## rearranged form of bare β-Si3N4(0001), one impact of a neutral 5 eV O atom, incident along the normal, aimed at a point 0.1 Å from the highest Si atom, on a line that passes 0.10 Å from Si 0.6 Å below the top and 1.66 Å from N at the top, slab at 0 K
r2SCAN molecular dynamics results
remark: not checked against measurements; one trajectory, not a mean
relaxed depth of the O that stays, relative to the highest host atom, positive downward: -0.7 Å
post-relaxation number of broken bonds between the remaining slab atoms: 1
count of newly formed bonds among the remaining slab atoms after relaxation: 0.00